Calculated properties

crystal & symmetry & case & theory & remark & result \\
\hline
Ag7Ga2 & P-3m1 & +2% uniaxial strain along [0001] & r2SCAN & - & mean density of states in a window of roughly ±0.2 eV centred on EF 0.258 states/eV per atom; stress along the uniaxial loading direction (positive for tension) 1.780 GPa \\
Fe6TlGe & P4/mmm & - & WC & - & mean density of states in a window of roughly ±0.2 eV centred on EF 0.604 states/eV per atom; spin polarization ratio near the Fermi energy -42.82 %; largest local spin magnetic moment μ_spin 2.477 μ_B \\
HfTiVTe6 & P3m1 & - & TM & - & mean density of states in a window of roughly ±0.2 eV centred on EF 0.551 states/eV per atom; spin polarization ratio near the Fermi energy 42.77 %; largest local spin magnetic moment μ_spin 1.470 μ_B \\
InPd₆Ge & Fmmm & - & WC & - & mean density of states in a window of roughly ±0.2 eV centred on EF 0.485 states/eV per atom \\
antimony & P6₃/mmc & - & HSE06 & doubtful: it relaxed to a cell whose proportions differ from the given one's by over 8% & mean density of states in a window of roughly ±0.2 eV centred on EF 0.532 states/eV per atom; ⟨vF⟩ 14.60 10⁵ m/s \\
In₂Pd & I4/mcm & - & TM & doubtful & mean density of states in a window of roughly ±0.2 eV centred on EF 0.367 states/eV per atom \\
SnTe2 & P63mc & -3% biaxial strain in the (0001) plane, other dimensions held & r2SCAN+rVV10 & doubtful & mean density of states in a window of roughly ±0.2 eV centred on EF 0.377 states/eV per atom \\
half-Heusler BiNiEr & - & - & WC & - & mean density of states in a window of roughly ±0.2 eV centred on EF 5.960 states/eV per atom; ⟨vF⟩ 0.357 10⁵ m/s; spin polarization ratio near the Fermi energy -94.40 %; largest local spin magnetic moment μ_spin 2.568 μ_B \\
In₄AgPd₃Ca₂ & P4̄m2 & - & LAK & doubtful & mean density of states in a window of roughly ±0.2 eV centred on EF 0.449 states/eV per atom \\
delta′-Ti2N & I41/amd & +1.2% uniaxial strain along [001] & LDA & - & mean density of states in a window of roughly ±0.2 eV centred on EF 0.424 states/eV per atom \\
PdBaS₂O & Cmcm & - & r2SCAN & - & mean density of states in a window of roughly ±0.2 eV centred on EF 0.443 states/eV per atom \\
molybdenum diarsenide & C2/m & +1% (010) biaxial strain & HSE06 & - & mean density of states in a window of roughly ±0.2 eV centred on EF 0.185 states/eV per atom \\
InCu₂Pd₄Y & R3̄m & - & vdW-DF3-opt2 & doubtful & mean density of states in a window of roughly ±0.2 eV centred on EF 0.454 states/eV per atom \\
Si5CSn4 & R3m & at 1.5 GPa & SCAN+rVV10 & - & mean density of states in a window of roughly ±0.2 eV centred on EF 0.065 states/eV per atom \\
BaIrGa2 & R-3m & - & BEEF-vdW & - & mean density of states in a window of roughly ±0.2 eV centred on EF 0.716 states/eV per atom; ⟨vF⟩ 5.089 10⁵ m/s \\
strontium molybdate(IV) & Imma & strained +4.5% in shear between [100] and [001] & AM05+U & doubtful & mean density of states in a window of roughly ±0.2 eV centred on EF 0.401 states/eV per atom \\
Ag₃Sr & R3̄m & - & r2SCAN & - & mean density of states in a window of roughly ±0.2 eV centred on EF 0.346 states/eV per atom; ⟨vF⟩ 8.523 10⁵ m/s \\
GaTa₂Se₂ & R3̄m & +1.5% (0001) biaxial strain & OFR2 & - & mean density of states in a window of roughly ±0.2 eV centred on EF 0.456 states/eV per atom \\
PdCo₃ & P6̄m2 & at the lattice parameters of Co₃Ni & PBEsol & - & mean density of states in a window of roughly ±0.2 eV centred on EF 0.873 states/eV per atom; ⟨vF⟩ 3.377 10⁵ m/s; spin polarization ratio near the Fermi energy -57.88 %; largest local spin magnetic moment μ_spin 1.613 μ_B; spin-orbit-induced magnetic anisotropy energy (positive for an easy axis) 0.052 meV/atom; magnetocrystalline anisotropy energy density (positive for an easy axis) 0.808 MJ/m³ \\
CaAg2Ge2 & I4/mmm & - & HSE06 & - & mean density of states in a window of roughly ±0.2 eV centred on EF 0.245 states/eV per atom \\
Al₂MnGe & Cmcm & -3% (010) biaxial strain & SCAN+rVV10 & - & mean density of states in a window of roughly ±0.2 eV centred on EF 0.225 states/eV per atom; spin polarization ratio near the Fermi energy 42.18 %; largest local spin magnetic moment μ_spin 1.146 μ_B \\
Ni₄Mo & I4/m & uniaxial strain ∥ [110]: -1.5% & SCAN+rVV10 & - & mean density of states in a window of roughly ±0.2 eV centred on EF 0.984 states/eV per atom \\
PdIn2F5 & P4/mmm & +2% biaxial strain in the (001) plane, other dimensions held & PBEsol & - & mean density of states in a window of roughly ±0.2 eV centred on EF 0.066 states/eV per atom; strain-induced change in total energy 0.773 meV/atom; mean in-plane stress σ∥ (positive = tensile) 0.859 GPa \\
MnBO₃ & R3̄c & - & TM & - & mean density of states in a window of roughly ±0.2 eV centred on EF 0.244 states/eV per atom; spin polarization ratio near the Fermi energy 100 %; largest local spin magnetic moment μ_spin 3.778 μ_B \\